formula; symmetry; system; method; remark; distance from the F atom to its nearest neighbour, Nb (charge +4) [Å]; distance from the F atom to its nearest neighbour, Nb (charge +3) [Å]; distance from the F atom to its nearest neighbour, Nb (charge +2) [Å]; distance from the F atom to its nearest neighbour, Nb (charge +1) [Å]
B-niobium pentoxide; C2/c, monoclinic; F_{i} center; r2SCAN; the guest may have taken a host atom's site; 2.04; 2.05; 2.06; 2.04